First-principles data

1. Li7TaO6 (#146), -2.25% (11-20) biaxial strain: r²SCAN energy relative to the unstrained cell 5.819 meV/atom, mean in-plane stress, positive in tension -4.544 GPa
2. Rb2TeO3 (P321), +1.5% biaxial strain in the (0001) plane: r²SCAN-L energy relative to the unstrained cell 1.559 meV/atom, mean in-plane stress, positive in tension 0.904 GPa
3. InGaAl3P5 (#44), -1% (001) biaxial strain: PBEsol energy relative to the unstrained cell 1.628 meV/atom, mean in-plane stress, positive in tension -1.238 GPa
4. Rb4SeTe (#166), -1.2% (11-20) biaxial strain: vdW-DF3-opt1 energy relative to the unstrained cell 0.946 meV/atom, mean in-plane stress, positive in tension -0.276 GPa
5. Cu2InGaSe4 (#82), -1% [110] uniaxial strain: SevenNet-0 (machine-learned potential) energy relative to the unstrained cell 0.363 meV/atom, uniaxial stress, positive in tension -0.483 GPa
6. GaAl5PAs5 (#156), +2.4% (0001) biaxial strain, out-of-plane dimension fixed: PBEsol energy relative to the unstrained cell 14.03 meV/atom, mean in-plane stress, positive in tension 3.970 GPa
7. BeHg3S2Se2 (#42), +2% (001) biaxial strain: TM energy relative to the unstrained cell 2.771 meV/atom, mean in-plane stress, positive in tension 0.927 GPa
8. RuNiAgAl2 (#107), +2.25% (001) biaxial strain, out-of-plane dimension fixed: PET-OMat-S (machine-learned potential) energy relative to the unstrained cell 13.73 meV/atom, mean in-plane stress, positive in tension 6.698 GPa
9. L12 Ag3In, +1% [111] uniaxial strain, lateral dimensions fixed: WC (remark: doubtful: the k-mesh, or the interpolation on it, may be too coarse) energy relative to the unstrained cell 0.627 meV/atom, uniaxial stress, positive in tension 1.204 GPa
10. β-InSe (#194), +2% [1-100] uniaxial strain, lateral dimensions fixed: LDA energy relative to the unstrained cell 1.886 meV/atom, uniaxial stress, positive in tension 1.378 GPa
11. AgBiOTe (#129), +2.25% [001]/[110] shear strain: r²SCAN energy relative to the unstrained cell 0.718 meV/atom
12. AlInSbBi (#25), -0.8% (010) biaxial strain: r²SCAN energy relative to the unstrained cell 1.244 meV/atom, mean in-plane stress, positive in tension -0.724 GPa